First-principles data

Ge/Ge0.21875Si0.78125, pseudomorphic on Ge(001) by HSE06 + SOC → conduction band discontinuity ΔE_c (positive if higher in Ge0.21875Si0.78125) -0.592 eV, valence band discontinuity ΔE_v (positive if higher in Ge) 0.415 eV, computed band gap of Ge 0.716 eV, computed band gap of Ge0.21875Si0.78125 0.539 eV
Ga0.375Al0.625As/GaSb0.3125P0.6875, pseudomorphic on AlAs(110) by HSE06 + SOC → conduction band discontinuity ΔE_c (positive if higher in GaSb0.3125P0.6875) 0.0203 eV, valence band discontinuity ΔE_v (positive if higher in Ga0.375Al0.625As) -0.530 eV, computed band gap of Ga0.375Al0.625As 1.97 eV, computed band gap of GaSb0.3125P0.6875 1.46 eV
AlAs0.25Sb0.75/GaSb on AlAs0.1875Sb0.8125(110) by HSE06 + SOC → conduction band discontinuity ΔE_c (positive if higher in GaSb) -0.230 eV, valence band discontinuity ΔE_v (positive if higher in AlAs0.25Sb0.75) -0.611 eV, computed band gap of AlAs0.25Sb0.75 1.48 eV, computed band gap of GaSb 0.638 eV
CdSe/Zn0.5625Mg0.4375S0.4375Te0.5625 on ZnTe(110) by HSE06 + SOC → conduction band discontinuity ΔE_c (positive if higher in Zn0.5625Mg0.4375S0.4375Te0.5625) 0.893 eV, valence band discontinuity ΔE_v (positive if higher in CdSe) -0.435 eV, computed band gap of CdSe 1.38 eV, computed band gap of Zn0.5625Mg0.4375S0.4375Te0.5625 1.84 eV
β-Al0.75In0.5Ga0.75O3/β-Ga1.75Al0.25O3, pseudomorphic on β-Al0.5Ga1.5O3(010) by a dielectric-dependent hybrid + SOC → conduction band discontinuity ΔE_c (positive if higher in β-Ga1.75Al0.25O3) 0.355 eV, computed band gap of β-Al0.75In0.5Ga0.75O3 4.94 eV, computed band gap of β-Ga1.75Al0.25O3 5.38 eV
AlAs0.75P0.25/Al0.1875Ga0.8125As0.5P0.5 on AlAs0.75P0.25(001) by HSE06 + SOC → conduction band discontinuity ΔE_c (positive if higher in Al0.1875Ga0.8125As0.5P0.5) 0.282 eV, valence band discontinuity ΔE_v (positive if higher in AlAs0.75P0.25) -0.388 eV, computed band gap of AlAs0.75P0.25 2.00 eV, computed band gap of Al0.1875Ga0.8125As0.5P0.5 1.89 eV
CdSe/InAs, pseudomorphic on GaSb(110) by HSE06 + SOC (remark: this method failed a lab check: barrier for electrons) → conduction band discontinuity ΔE_c (positive if higher in InAs) -0.311 eV
β-AlGa0.5In0.5O3/β-Ga1.75Al0.25O3, pseudomorphic on β-Ga2O3(−201) by a dielectric-dependent hybrid + SOC → conduction band discontinuity ΔE_c (positive if higher in β-Ga1.75Al0.25O3) -0.132 eV, computed band gap of β-AlGa0.5In0.5O3 5.13 eV, computed band gap of β-Ga1.75Al0.25O3 5.25 eV
SrHf0.75Zr0.25O3/Sr0.5Pb0.5Hf0.25Ti0.75O3, pseudomorphic on PbHf0.25Ti0.75O3(001) by a dielectric-dependent hybrid + SOC (remark: this method failed a lab check: barrier for electrons) → conduction band discontinuity ΔE_c (positive if higher in Sr0.5Pb0.5Hf0.25Ti0.75O3) -2.08 eV
Y0.5Bi0.5ScO3/KNbO3 on GdScO3(001) by a dielectric-dependent hybrid + SOC (remark: this method failed a lab check: barrier for electrons) → conduction band discontinuity ΔE_c (positive if higher in KNbO3) -2.10 eV
ZnO/Mg0.3125Cd0.25Zn0.4375O, pseudomorphic on ZnO(10−10) by HSE06 + SOC → conduction band discontinuity ΔE_c (positive if higher in Mg0.3125Cd0.25Zn0.4375O) -0.123 eV, computed band gap of ZnO 2.47 eV, computed band gap of Mg0.3125Cd0.25Zn0.4375O 2.54 eV
Si/Si0.59375Ge0.34375Sn0.0625, pseudomorphic on Si0.25Ge0.75(001) by HSE06 + SOC → conduction band discontinuity ΔE_c (positive if higher in Si0.59375Ge0.34375Sn0.0625) 0.436 eV, valence band discontinuity ΔE_v (positive if higher in Si) -0.211 eV, computed band gap of Si 0.627 eV, computed band gap of Si0.59375Ge0.34375Sn0.0625 0.853 eV